First-principles data

When a Sb-for-Cd substitution (site 2 of 2) in CaCd<sub>3</sub>O<sub>4</sub> (P4/mmm, no. 123) (8.33% Sb) is calculated with r²SCAN, the density of states within about 0.4 eV of the Fermi energy is 0.055 states/eV per atom. When the (010) face of HfTi<sub>2</sub>Se (Cmcm, no. 63) (14.6 Å film) is calculated with GGA-PBEsol, the E<sub>vac</sub> − E<sub>F</sub> is 3.78 eV. We ran GGA-PBEsol on a Zr-for-La substitution (4-fold site) in La<sub>5</sub>Ru<sub>2</sub>Sn (Fmmm, no. 69) (1 in 20) and found that its density of states within about 0.4 eV of the Fermi energy is 0.935 states/eV per atom. We ran HSE on Sr<sub>7</sub>H<sub>12</sub>Br<sub>2</sub> (P-6, no. 174) and found that its lattice constant a is 10.04 Å and its unit-cell edge length c is 4.005 Å.